Simulation summary

r2SCAN+rVV10 gives BiTe₃Y (space group P2₁/m, #11) a magnetization M of 0.00 μB/atom.
r²SCAN gives CrSe₂Tl (space group R3m, #160) a magnetization M of 0.75 μB/atom.